Simulation summary

Cs5Sb2I2 (No. 64), 121Sb Mössbauer effect by r2SCAN+rVV10 -> isomer shift (IS) at the Sb site relative to InSb -0.07 mm/s, signed quadrupole coupling constant (QCC) of Sb 13.72 mm/s, EFG Vzz (Sb) -31.3 ×10²¹ V/m², asymmetry parameter of the electric field gradient at Sb 0.77